Calculated properties

crystal  space group  case  functional  result
MgSnN2 (magnesium tin nitride)  Pna21  (100) facet  r²SCAN  surface energy γ 1.78 J/m^2
Sc3Bi2Se  P-3m1  -  r²SCAN  calculated Eg 0.00 eV
NaBa3RuO6  R-3c  -  r²SCAN  max. atomic moment 1.59 Bohr magnetons; saturation magnetisation μ_0M_s 0.00 T; energy of the lowest non-ferromagnetic order relative to the ferromagnetic state -15 meV per magnetic atom
KTlSe  P21/m  -  Meep, on r2SCAN with the gap of HSE06  WGP extinction ratio at 193 nm 12.5 dB; TM transmittance of the wire-grid polarizer at 193 nm 24 %